{"compound": "La2Rh3Sn5", "space_group": "No. 72", "method": "r2SCAN", "states at the Fermi level per eV per atom of its element (La 5d)": 0.64, "states at the Fermi level per eV per atom of its element (La 4f)": 0.083, "states at the Fermi level per eV per atom of its element (Rh 4d)": 0.46, "states at the Fermi level per eV per atom of its element (Sn 5s)": 0.035, "states at the Fermi level per eV per atom of its element (Sn 5p)": 0.31}
{"compound": "AgNi2Sc6", "space_group": "No. 71", "method": "r2SCAN", "net moment [μB per atom]": 0.00}
{"compound": "Y2Au3ZnAl4", "space_group": "P-4m2", "method": "r2SCAN", "width of hyperbolic range [eV]": 0.00, "mean interband ε2 from 800 to 2500 nm": 26}
{"compound": "SrMgAg4Zn2", "space_group": "R-3m", "method": "r2SCAN", "electrons per atom (filled shells, Ag 4d)": 9.9, "band centre from the Fermi level (filled shells, Ag 4d) [eV]": -5.22, "electrons per atom (filled shells, Zn 3d)": 10, "band centre from the Fermi level (filled shells, Zn 3d) [eV]": -7.53}
{"compound": "AgBiPdS3", "space_group": "P212121", "method": "r2SCAN shifted to the HSE06 gap", "refractive index at long wavelengths": 3.40, "electronic permittivity": 11.6, "refractive index at 589 nm": 3.95, "birefringence at long wavelengths": 0.456, "birefringence at 589 nm": 1.219, "onset of direct absorption at 1 per μm [eV]": 1.57}
{"compound": "K3PuSe8Y3", "space_group": "No. 166", "method": "r2SCAN+rVV10", "mean Bader charge (K) [e]": 0.81, "mean Bader charge (Y) [e]": 1.97, "mean Bader charge (Pu) [e]": 1.84, "mean Bader charge (Se) [e]": -1.27}
{"compound": "S2Zr", "space_group": "No. 186", "method": "GW (G0W0@r2SCAN)", "calculated band gap [eV]": 2.05, "measured": "S2Zr (phase not stated): band gap = 1.68 eV (single crystal, 298 K, indirect, E perpendicular to c, optical transmission)"}
{"compound": "IrSc2Zn", "space_group": "No. 123", "method": "r2SCAN", "field gradient Vzz (Sc) [×10²¹ V/m²]": -0.34, "field gradient's asymmetry (Sc)": 0.00, "quadrupole coupling size (Sc) [MHz]": 1.80, "highest NQR line (Sc) [MHz]": 0.386, "field gradient Vzz (Zn) [×10²¹ V/m²]": 2.18, "field gradient's asymmetry (Zn)": 0.00}
{"compound": "Mg2Rh5B3", "space_group": "P4/mbm", "method": "r2SCAN", "reflectance (450 nm) [%]": 43, "reflectance (550 nm) [%]": 46, "reflectance (633 nm) [%]": 46, "reflectance (650 nm) [%]": 46}
{"compound": "NiO6Y2Zn", "space_group": "No. 148", "method": "r2SCAN+U", "elastic constant (C11) [GPa]": 289, "elastic constant (C12) [GPa]": 153, "elastic constant (C13) [GPa]": 98.7, "elastic constant (C33) [GPa]": 263, "elastic constant (C44) [GPa]": 45.2, "elastic constant (C14) [GPa]": -11.7}
{"compound": "PuRbS4", "space_group": "No. 125", "method": "r2SCAN", "net moment [μB per atom]": 0.83}
{"compound": "Mg3O12Si4", "space_group": "No. 9", "method": "r2SCAN+rVV10", "electron mass within layers [m_e]": 5.5, "electron density of states mass [m_e]": 4.9, "effective density of conduction states at 300 K [per cm³]": 2.7e+20, "distance to the next conduction band [eV]": 0.00, "hole density of states mass [m_e]": 26, "effective density of valence states at 300 K [per cm³]": 3.4e+21}
{"compound": "FeIO6Pb", "space_group": "No. 149", "method": "r2SCAN", "largest spin moment within a sphere [μB]": 3.91}
{"compound": "C30H48O", "space_group": "P1", "method": "r2SCAN+rVV10", "nearest neighbours (C–H) [Å]": 1.08, "nearest neighbours (C–O) [Å]": 1.22, "nearest neighbours (C–C) [Å]": 1.34}
{"compound": "Ni2Y2Zn", "space_group": "No. 71", "method": "r2SCAN", "absorption of a small sphere in water (400 to 700 nm) [μm²/μm³]": 16, "absorption of a small sphere in water (700 to 1350 nm) [μm²/μm³]": 5.6}
{"compound": "NiScSi2Zr", "space_group": "No. 12", "method": "r2SCAN", "quadrupole coupling size (Zr) [MHz]": 20.8, "highest NQR line (Zr) [MHz]": 5.94, "field gradient Vzz (Ni) [×10²¹ V/m²]": 2.16, "field gradient's asymmetry (Ni)": 0.93, "quadrupole coupling size (Ni) [MHz]": 8.46, "highest NQR line (Ni) [MHz]": 4.80}
{"compound": "AgHfO7Si2", "space_group": "No. 5", "method": "r2SCAN", "mean spins with what they induce (Ag) [μB]": 1}
{"compound": "F7O3Os2", "space_group": "No. 14", "method": "r2SCAN+rVV10", "energy above hull [meV/atom]": 7, "cohesive energy [eV/atom]": 4.33, "density [g/cm³]": 6.00, "formation energy with spin-orbit coupling [eV/atom]": -1.669}
{"compound": "Ba3Pd4In2", "space_group": "C2/m", "method": "r2SCAN", "bulk modulus [GPa]": 49}
{"compound": "Al2Mg2SSe4", "space_group": "No. 164", "method": "r2SCAN+rVV10", "volume [Å³ per atom]": 22.5}
{"compound": "Heusler ScPd2Sn", "space_group": "Fm-3m", "method": "r2SCAN", "colour CIELAB (L*)": 71, "colour CIELAB (a*)": 10, "colour CIELAB (b*)": 11, "colour CIELAB (C*)": 15}
{"compound": "Br2Cu2S", "space_group": "No. 12", "method": "r2SCAN", "volume [Å³ per atom]": 23.6}
{"compound": "Sc4IrZn2Ga", "space_group": "R-3m", "method": "r2SCAN", "interband ε2 (3 eV)": 14, "interband ε2 (5 eV)": 10}
{"compound": "Bi4TeY5", "space_group": "No. 71", "method": "r2SCAN+rVV10", "calculated band gap with spin-orbit coupling [eV]": 0.00}
{"compound": "Ba3O9PdTe2", "space_group": "No. 164", "method": "r2SCAN", "elastic constant (C11) [GPa]": 201, "elastic constant (C12) [GPa]": 84.8, "elastic constant (C13) [GPa]": 86.5, "elastic constant (C33) [GPa]": 207, "elastic constant (C44) [GPa]": 61.8, "elastic constant (C14) [GPa]": -2.8}
{"compound": "O8RbRu2", "space_group": "No. 166", "method": "r2SCAN", "nearest neighbours (Ru–O) [Å]": 1.70, "nearest neighbours (Rb–O) [Å]": 2.95}
{"compound": "Cd2Hg2MgTe5", "space_group": "No. 119", "method": "GW (G0W0@r2SCAN)", "calculated least direct gap [eV]": 1.18, "quasiparticle weight at valence top": 0.75, "quasiparticle weight at conduction bottom": 0.77, "calculated band gap with spin-orbit coupling [eV]": 0.94, "calculated least direct gap with spin-orbit coupling [eV]": 0.94}
{"compound": "Ce2MoN6Ta", "space_group": "No. 14", "method": "r2SCAN", "states at the Fermi level per eV per atom of its element (Ce 5d)": 0.053, "states at the Fermi level per eV per atom of its element (Ce 4f)": 1.15, "states at the Fermi level per eV per atom of its element (Ta 5d)": 0.28, "states at the Fermi level per eV per atom of its element (Mo 4d)": 0.82, "states at the Fermi level per eV per atom of its element (N 2p)": 0.075}
{"compound": "Ga2Ir2LaY", "space_group": "No. 164", "method": "r2SCAN", "states at the Fermi level per eV per atom of its element (La 5d)": 0.52, "states at the Fermi level per eV per atom of its element (La 4f)": 0.089, "states at the Fermi level per eV per atom of its element (Y 4d)": 0.53, "states at the Fermi level per eV per atom of its element (Ir 5d)": 0.43, "states at the Fermi level per eV per atom of its element (Ga 4s)": 0.051, "states at the Fermi level per eV per atom of its element (Ga 4p)": 0.48}
{"compound": "CuHfSc2", "space_group": "No. 123", "method": "r2SCAN", "reflectance (450 nm) [%]": 47, "reflectance (550 nm) [%]": 49, "reflectance (633 nm) [%]": 56, "reflectance (650 nm) [%]": 57}
{"compound": "Br6GaIn2Np", "space_group": "No. 146", "method": "r2SCAN+rVV10 shifted to the HSE06 gap", "onset of direct absorption at 1 per μm [eV]": 3.46, "calculated onset above band gap [eV]": 0.17, "onset of direct absorption at 10 per μm [eV]": 4.40, "direct absorption at 589 nm [per μm]": 0.00, "efficiency of an ideal solar cell 0.5 μm thick by direct absorption [%]": 0.8}
{"compound": "Cl2I4K2Pt", "space_group": "No. 12", "method": "HSE06", "calculated least direct gap [eV]": 1.55, "calculated band gap with spin-orbit coupling [eV]": 1.26, "calculated least direct gap with spin-orbit coupling [eV]": 1.54}